Calculated properties

Hf2RuTiO8 in C222, #21 by DFT (LDA) -> density of states within about 0.4 eV of the Fermi energy 0.322 states/eV per atom, near-E_F spin polarization -59.29 %, largest on-site spin moment 1.300 Bohr magnetons